LiCr3O8 (space group Pnnm), spins alternating (001) planes by GGA-PBEsol => V/N 11.5 A^3/atom